Computed values

With DFT-r2SCAN, we obtain for Al-substituting Ir at the [001] symmetric tilt Σ5 (310) grain boundary in CsCl-type IrAl (substitutional at Al, d = 2.0 Å from the GB plane, antisite coverage 1 per 0.85 nm²) (remark: not checked against measurements) a segregation energy from substitutional solution in the IrAl bulk (negative when the solute is bound) of -1.23 eV.

With DFT-r2SCAN, we obtain for S substituting for Al at the coincidence interface of IrAl(110) with Ta-terminated WC-type TaN(0001) (on the most loosely packed Al site, 1.14 nm²/solute, 9:16 matched surface cells, rotated 5.9°, TaN strained by -0.4%/-4.2%) (remark: not checked against measurements; an idealized interface, with no sites tried inside the TaN) a segregation energy from substitutional solution in the IrAl bulk (negative when the solute is bound) of -2.43 eV.

Calculations on Si substituting for Al at the metastable form of the coincidence interface of IrAl(110) with O-terminated α-quartz SiO2(0001) (solute substitution for Al at a distance of 3.6 Å from the interface plane, one solute per 1.27 nm², 10:6 surface-cell coincidence, 0° rotation, strain on SiO2 1.4% and -0.6%) with DFT-r2SCAN (remark: not checked against measurements; an idealized interface, with no sites tried inside the SiO2; the partner has distorted; the clean interface may be only metastable; the host has moments that may be an artifact) yield a segregation energy from substitutional solution in the IrAl bulk (negative when the solute is bound) of -1.10 eV.